DFT results

PBE0-D3(BJ) predicts that the gas-phase reaction LaCp2F → LaCp2 + F has a r(La-F), leaving ligand, reactant geometry of 2.117 Å, a total Mayer-Wiberg bond order to the leaving ligand of 0.86, a relaxed bond force constant k_relaxed for the bond that dissociates of 232 N/m, a Bader charge of the leaving ligand in the reactant of -0.77 e and an unrelaxed electronic dissociation energy of 642 kJ/mol.